DFT results

r2SCAN run on AlZnRhIr in F4̄3m, (110) in-plane biaxial strain of -0.8% (remark: without LO-TO splitting) finished: highest phonon wavenumber at q = 0 (without LO–TO splitting) = 327 cm-1